{"compound": "Mo3Al", "space_group": "Pm-3n", "system": "(211) surface, outer planes as cut: Al2Mo2/Mo2/Mo2/Al2Mo2 at depths of 0.0/0.5/1.5/2.0 Å", "method": "RPBE//rev-vdW-DF2", "remark": "not checked against measurements", "work function [eV]": 3.77}
{"compound": "K2Cu5Te5", "space_group": "Cmcm", "system": "r2SCAN structure, axes a < b < c", "method": "DFT-HSE06", "remark": "without dispersion, so weakly bound layers or chains may lie too far apart", "product ρλ of resistivity and mean free path (constant mean free path, along a) [×10⁻¹⁶ Ω m²]": 18.8, "product ρλ of resistivity and mean free path (constant mean free path, along b) [×10⁻¹⁶ Ω m²]": 5490, "product ρλ of resistivity and mean free path (constant mean free path, along c) [×10⁻¹⁶ Ω m²]": 200, "product ρλ of resistivity and mean free path (constant mean free path, from the conductivity's mean over directions) [×10⁻¹⁶ Ω m²]": 51.4}
{"compound": "Al2O3", "space_group": "R-3c", "system": "(11-20) surface, corundum-type structure, 16.6 Å slab, relaxed in the 1×1 cell, cut between atomic planes 0.54 Å apart, with O outermost on both sides, for the O atom 0.25 Å below the outermost atom", "method": "DFT-r2SCAN", "outward displacement from the bulk site [Å]": -0.06, "lateral displacement from the bulk site [Å]": 0.05, "Bader charge [e]": -1.64, "shortest O-Al distance [Å]": 1.797}
{"compound": "Au2YSi2", "space_group": "I4/mmm", "method": "RPBE + Boltzmann transport", "remark": "the same calculation in r2SCAN missed its lab check", "electron mean free path at 295 K, as ρλ over the phonon-limited resistivity (along a) [nm]": 9.19, "electron mean free path at 295 K, as ρλ over the phonon-limited resistivity (along c) [nm]": 8.53, "current-weighted electron mean free path at 295 K (along a) [nm]": 9.80, "current-weighted electron mean free path at 295 K (along c) [nm]": 8.87}
{"compound": "alpha-quartz SiO2", "space_group": "P3221", "system": "Zr on Si's site, net spin 0 μB at charge 0 and 1 μB at charge -1", "method": "DFT-r2SCAN", "remark": "the same atoms are lower as another defect; such energies were too low in their lab check", "vertical photoionization energy (electron release from charge -1) [eV]": 1.64, "vertical emission energy if radiative (hole capture at charge -1) [eV]": 4.97}
{"compound": "Ta4N5", "space_group": "I4/m", "system": "aluminum interstitial defect", "method": "DFT-r2SCAN", "Bader charge of Al [e]": 2.53, "magnetic moment of Al [μB]": 0.0, "relaxation volume [Å³]": 3.8, "shortest Al-N distance [Å]": 2.03}
{"compound": "aqueous WO2(OH)-OWO2OH + OH⁻ reaction (W–O cleavage, WO3 cluster model)", "system": "no further explicit waters, etchant at 1 mol/L, hydrolysis", "method": "ωB97M-V/SMD//B3LYP-D4", "remark": "this method missed its lab check; includes the metal's uptake of water; the metal may hold too few waters; with so few waters the separated reactants lie too high, so the etchant seems too reactive; forms with a further bridge, which can be much lower, were left out", "electronic energy of the reactant complex relative to the separated reactants [kJ/mol]": -183.2, "electronic energy of the transition state relative to the separated reactants (W-O breaks) [kJ/mol]": -168.8, "electronic energy of the product complex relative to the separated reactants [kJ/mol]": -172.5}
{"compound": "HfSiO4", "space_group": "I41/amd", "system": "vacancy of O, charge -1, spin 1/2, about Cs symmetry, nucleus: O with 1 Si at 1.59 Å and 2 Hf at 2.02 to 2.76 Å, 2.76 Å from the atom with the most spin", "method": "PBEsol on HSE06 geometries", "remark": "this charge is never the stable one", "isotropic ¹⁷O hyperfine coupling a [MHz]": -12.9, "axial ¹⁷O hyperfine coupling b (A∥ = a + 2b) [MHz]": -1.78, "quadrupole coupling eQVzz/h of ¹⁷O [MHz]": -2.99, "net spin on the atom (in its Voronoi cell) [electrons]": 0.018}
{"compound": "SiMeCl3 adsorbed on Si0.5Ge0.5(100)-(2×1), with one H on each dimer atom", "system": "molecular adsorption, coverage 0.82 nm⁻²", "method": "r2SCAN+rVV10", "remark": "not checked against measurements; one random arrangement of the alloy", "adsorption energy (negative if bound) [eV]": -0.33}
{"compound": "W(110) + 4.7 Cl/nm² (adsorbed on the bare surface)", "system": "removal of one surface atom as WCl4(g), simulation cell with a 0.85 nm² cross-section parallel to the surface", "method": "rev-vdW-DF2//r2SCAN+rVV10", "remark": "not checked against measurements; an upper bound", "removal energy (at the easiest site found, with any ligands taken from the surface) [eV]": 9.87}
{"compound": "H atom transfer from adsorbed TiHBr3 to the Al-terminated Al3Ti(110) surface, leaving TiBr3*", "method": "optB88-vdW//rev-vdW-DF2", "remark": "this method puts whole depositions too far uphill; the program warned about an electronic state", "reaction energy (each species adsorbed separately) [eV]": 0.38}
{"compound": "P-doped Σ9 (221)[1-10] symmetric tilt grain boundary in fcc Rh", "system": "solute in interstitial positions, 1.15 per nm² of boundary area", "method": "PBEsol + Landauer transport", "remark": "the same calculation in r2SCAN missed its lab check on pure metals' clean boundaries; may not be converged", "specific resistance added to the clean boundary's [fΩ m²]": 0.031, "specific resistance [fΩ m²]": 0.438, "mean electron reflection probability [%]": 49.6, "Landauer conductance per area [×10¹⁵ S/m²]": 1.132}
{"compound": "gas-phase dissociation Ga(allyl)3 → Ga(allyl)2 + allyl", "method": "ωB97M-V//ωB97X-D3(BJ)", "remark": "not checked against measurements", "bond dissociation energy at 0 K [eV]": 2.45}
{"compound": "dissociative electron capture by gaseous NiFCl to give NiF + Cl⁻", "method": "ωB97M-V//ωB97X-D3(BJ)", "remark": "not checked against measurements", "thermochemical threshold energy at 0 K [eV]": 0.54}
{"compound": "the aqueous cleavage of the Si-F bond of Si(OH)3-F by water (helped by F⁻)", "system": "3 further explicit waters, etchant at 1 mol/L, associative path", "method": "r2SCAN-D4/SMD//B3LYP-D4", "remark": "this method missed its lab check; the vibrations don't confirm a saddle", "Gibbs energy of the second transition state relative to the separated reactants (H transfer, 25 °C) [kJ/mol]": 28.0}
{"compound": "gas-phase dissociative ionization e⁻ + EtSH → CH3CHSH⁺ + H + 2 e⁻", "system": "parent molecule: ethanethiol", "method": "B2GP-PLYP-D3(BJ)//ωB97X-D3(BJ)", "remark": "not checked against measurements", "thermochemical threshold energy at 0 K [eV]": 10.75}
{"compound": "4H-SiC", "system": "lithium at the carbon position, substitutional site 2a, coordination number 4 with Si ligands, mean bond length at the site 1.89 Å", "method": "G0W0@r2SCAN + r2SCAN relaxation energies", "remark": "a charge may not be stable; the host's gap may be too narrow; not converged with the cell's size; not checked against measurements", "transition level above valence band (+1/0) [eV]": 2.17, "transition level above valence band (0/-1) [eV]": 2.28}
{"compound": "low-density amorphous InGaZnO4 (4.75 g/cm³)", "system": "O atom (bonded to 2 Ga and 1 Zn; 2.78 Å from the defect) at an O vacancy holding two H (charge +2; as one H on metal and a hydroxyl; the missing O was bonded to 2 In and 1 Ga; nearest metals Ga at 1.7 Å, In at 2.0 Å, In at 2.4 Å, Ga at 3.3 Å and Zn at 3.8 Å)", "method": "DFT-r2SCAN", "remark": "such values missed their lab check; a learned potential made the glass", "quadrupole coupling C_Q of ¹⁷O [MHz]": 5.41, "field-gradient asymmetry η": 0.62}
{"compound": "clean CoSi2(111) with the surface stacking sequence Si/Co/Si", "system": "O atom (bonded to C; one of 4 alike) of intact adsorbed W(CO)6, coverage 0.91 × 10¹⁴ cm⁻²", "method": "r2SCAN ΔSCF on r2SCAN+rVV10 geometries", "remark": "its lab check passed, but had no case like this; partly dissociated, with a bond stretched by over 18%; at best metastable, as a reacted form is lower", "core-level O 1s binding energy (from the Fermi level, calibrated to one measured line) [eV]": 532.18}
{"compound": "Ru(0001)-p(2×2)-O (θ = 1/4, hcp sites)", "system": "surface Ru atom (bonded to O and 9 Ru, and to Zr of the adsorbate; 1.2 Å below the adsorbate-free surface's top heavy atom) beside intact adsorbed Zr(NMe2)4, coverage 0.99 × 10¹⁴ cm⁻²", "method": "r2SCAN+rVV10", "bond length Ru-O [Å]": 2.07, "shortest bond length Ru-Ru [Å]": 2.52, "longest bond length Ru-Ru [Å]": 2.81, "bond length Ru-Zr (to the adsorbate) [Å]": 2.83}
{"compound": "CC(O)CHCO adsorbed on Mo(111)", "method": "r2SCAN+rVV10//rev-vdW-DF2", "remark": "the same calculation in rev-vdW-DF2 missed its lab check", "formation energy (against CH4(g), H2O(g) and H2(g)) [eV]": 3.57}
{"compound": "Cu2O(100) surface bearing 5.6 bridging OH groups per nm², representing the native oxide of copper", "system": "reaction Ru(tmm)(CO)3 → Ru(tmm)(CO)2* + CO (Ru(tmm)(CO)3 = tricarbonyl(trimethylenemethane)ruthenium) at a full inhibitor layer of butanethiol (bound by BuSH + OH* → C4H9S* + H2O; 5.6 per nm²), less one molecule per cell,, cell footprint 1.43 nm²", "method": "optB88-vdW//r2SCAN+rVV10", "remark": "not checked against measurements; from a constrained structure, not a true saddle", "transition-state energy (relative to the separated reactants) [eV]": 3.31, "activation barrier (from the adsorbed state) [eV]": 4.06, "shift of the transition-state energy by the inhibitor (inhibited less uninhibited surface, each at its best site) [eV]": 2.65}
{"compound": "gaseous AsO2I", "system": "name: iododioxoarsenic", "method": "CCSD(T)//ωB97X-D3(BJ)", "remark": "not checked against measurements; probably a little low, as the bonds to iodine come out too short", "vertical electron affinity [eV]": 1.53, "anion vertical detachment energy [eV]": 3.63}
{"compound": "bare monoclinic HfO2(-111)", "system": "ordered monolayer of the amine C6H7N (R-NH2 → RNH2*, R = phenyl), 2.29 molecules per nm², 1 per cell", "method": "rev-vdW-DF2", "remark": "not checked against measurements", "reaction energy per molecule (from the uncoated surface and the gas, negative if favourable) [eV]": -1.63, "reaction energy per area (from the uncoated surface and the gas, negative if favourable) [eV/nm²]": -3.7}